{"compound": "Ba2MoO3F4", "space_group": "Cc", "system": "electrons", "method": "HSE06 with spin–orbit coupling", "S (900 K, doping 1e+18 cm⁻³) [μV/K]": -790, "S (900 K, doping 1e+19 cm⁻³) [μV/K]": -591, "S (900 K, doping 1e+20 cm⁻³) [μV/K]": -393, "S (900 K, doping 1e+21 cm⁻³) [μV/K]": -196}
{"compound": "triclinic W2Ca2SrBa3O12", "space_group": "No. 1", "system": "p-type carriers", "method": "r²SCAN with spin–orbit coupling", "S (900 K, doping 1e+18 cm⁻³) [μV/K]": 864, "S (900 K, doping 1e+19 cm⁻³) [μV/K]": 666, "S (900 K, doping 1e+20 cm⁻³) [μV/K]": 467, "S (900 K, doping 1e+21 cm⁻³) [μV/K]": 270}
{"compound": "monoclinic V2PdO6", "space_group": "No. 15", "system": "electron carriers", "method": "r²SCAN with spin–orbit coupling", "remark": "The undoped crystal's own electrons and holes change the coefficient by 10 μV/K or more up to 10¹⁸ per cm³ at 600 K and up to 10¹⁹ at 900 K, and the second set's often at heavier doping and lower temperature too. Those values, of which some even have their sign reversed, hang on the gap, and on giving electrons and holes the same relaxation time. r2SCAN usually makes a gap too narrow. HSE06 gives these bands a gap of 1.99 eV", "S (900 K, doping 1e+18 cm⁻³) [μV/K]": 148, "S (900 K, doping 1e+19 cm⁻³) [μV/K]": -239, "S (900 K, doping 1e+20 cm⁻³) [μV/K]": -365, "S (900 K, doping 1e+21 cm⁻³) [μV/K]": -179}
{"compound": "La3RuI3", "space_group": "P21/m", "system": "electrons", "method": "HSE06 with spin–orbit coupling", "S (900 K, doping 1e+18 cm⁻³) [μV/K]": 48, "S (900 K, doping 1e+19 cm⁻³) [μV/K]": 45, "S (900 K, doping 1e+20 cm⁻³) [μV/K]": 8, "S (900 K, doping 1e+21 cm⁻³) [μV/K]": -72}
{"compound": "half-Heusler SnPtTh", "system": "electron carriers", "method": "r²SCAN with spin–orbit coupling", "remark": "The undoped crystal's own electrons and holes change the coefficient by 10 μV/K or more up to 10¹⁸ per cm³ at 600 K and up to 10¹⁹ at 900 K, and the second set's often at heavier doping and lower temperature too. Those values hang on the gap, and on giving electrons and holes the same relaxation time. HSE06 gives these bands a gap of 0.95 eV", "S (900 K, doping 1e+18 cm⁻³) [μV/K]": -77, "S (900 K, doping 1e+19 cm⁻³) [μV/K]": -420, "S (900 K, doping 1e+20 cm⁻³) [μV/K]": -359, "S (900 K, doping 1e+21 cm⁻³) [μV/K]": -182}
{"compound": "Sr6Mg7H26", "space_group": "C2/m", "system": "electrons", "method": "r²SCAN with spin–orbit coupling", "S (900 K, doping 1e+18 cm⁻³) [μV/K]": -669, "S (900 K, doping 1e+19 cm⁻³) [μV/K]": -470, "S (900 K, doping 1e+20 cm⁻³) [μV/K]": -272, "S (900 K, doping 1e+21 cm⁻³) [μV/K]": -87}
{"compound": "alpha-Al2BaGe2", "system": "p-type carriers", "method": "r²SCAN with spin–orbit coupling", "remark": "The undoped crystal's own electrons and holes change the coefficient by 10 μV/K or more up to 10²⁰ per cm³ at 300 K, up to 10²⁰ at 600 K and up to 10²⁰ at 900 K, and the second set's often at heavier doping and lower temperature too. Those values, of which some even have their sign reversed, hang on the overlap, and on giving electrons and holes the same relaxation time. r2SCAN can close a real gap. HSE06 gives these bands no gap", "S (900 K, doping 1e+18 cm⁻³) [μV/K]": -29, "S (900 K, doping 1e+19 cm⁻³) [μV/K]": -27, "S (900 K, doping 1e+20 cm⁻³) [μV/K]": 4, "S (900 K, doping 1e+21 cm⁻³) [μV/K]": 76}
{"compound": "trigonal AlAgBaF6", "space_group": "No. 149", "system": "electron carriers", "method": "HSE06 with spin–orbit coupling", "S (900 K, doping 1e+18 cm⁻³) [μV/K]": -573, "S (900 K, doping 1e+19 cm⁻³) [μV/K]": -376, "S (900 K, doping 1e+20 cm⁻³) [μV/K]": -188}
{"compound": "Ca4Ta2O9", "space_group": "P-3c1", "system": "electrons", "method": "HSE06 with spin–orbit coupling", "remark": "The electrons are so heavy that they may hop rather than move in bands, which the calculation assumes", "S (900 K, doping 1e+18 cm⁻³) [μV/K]": -846, "S (900 K, doping 1e+19 cm⁻³) [μV/K]": -647, "S (900 K, doping 1e+20 cm⁻³) [μV/K]": -449, "S (900 K, doping 1e+21 cm⁻³) [μV/K]": -251}
{"compound": "K2Zn(NH2)4", "space_group": "P-1", "system": "holes", "method": "HSE06 with spin–orbit coupling", "S (900 K, doping 1e+18 cm⁻³) [μV/K]": 756, "S (900 K, doping 1e+19 cm⁻³) [μV/K]": 558, "S (900 K, doping 1e+20 cm⁻³) [μV/K]": 360, "S (900 K, doping 1e+21 cm⁻³) [μV/K]": 166}
{"compound": "monoclinic ZnLi2GeS4", "space_group": "No. 7", "system": "p-type carriers", "method": "r²SCAN with spin–orbit coupling", "S (900 K, doping 1e+18 cm⁻³) [μV/K]": 760, "S (900 K, doping 1e+19 cm⁻³) [μV/K]": 562, "S (900 K, doping 1e+20 cm⁻³) [μV/K]": 365, "S (900 K, doping 1e+21 cm⁻³) [μV/K]": 180}
{"compound": "cubic SnCu4Mg", "space_group": "No. 216", "system": "electron carriers", "method": "r²SCAN with spin–orbit coupling", "remark": "The undoped crystal's own electrons and holes change the coefficient by 10 μV/K or more up to 10²¹ per cm³ at 300 K, up to 10²¹ at 600 K and up to 10²¹ at 900 K, and the second set's often at heavier doping and lower temperature too. Those values, of which some even have their sign reversed, hang on the overlap, and on giving electrons and holes the same relaxation time. r2SCAN can close a real gap. HSE06 gives these bands no gap", "S (900 K, doping 1e+18 cm⁻³) [μV/K]": 17, "S (900 K, doping 1e+19 cm⁻³) [μV/K]": 17, "S (900 K, doping 1e+20 cm⁻³) [μV/K]": 16, "S (900 K, doping 1e+21 cm⁻³) [μV/K]": 9}